| formula | case | method | breaking Ti-I bond distance at the TS [Å] | absolute value of the transition-state imaginary frequency, frozen slab [1/cm] | total net Bader charge of the adsorbed species in the TS geometry [e] | ΔE_ZPE‡ for the forward reaction [eV] |
|---|---|---|---|---|---|---|
| reaction TiI* → Ti* + I* on Al-terminated γ-TiAl(110) precovered with 17.5 Al per nm² | supercell area of 1.37 nm² | rev-vdW-DF2 | 4.14 | 26 | -0.07 | -0.01 |